{"compound": "hexagonal Pb3Ag", "space_group": "P6_3/mmc, #194", "method": "DFT-PBEsol", "computed band gap [eV]": 0.00}
{"compound": "orthorhombic SnSi2N4", "space_group": "Imma, #74", "method": "r2SCAN+rVV10", "computed smallest direct gap [eV]": 2.282}